Calculated properties

According to ωB97X-D3(BJ), the reaction of Ga(CH3)2Cl with HCl to form Ga(CH3)Cl2 and CH4 in the gas phase has a Ga-Cl bond length in the first product (bond formed by the reaction) of 2.13 Å, a Ga-Cl Mayer BO (bond formed, product 1) of 1.12, a Hirshfeld charge of Ga in the first product of 0.52 e, a distance between the newly bonded H and C atoms in the second product of 1.10 Å and a Mayer bond order of the second product's new hydrogen–carbon bond of 1.00.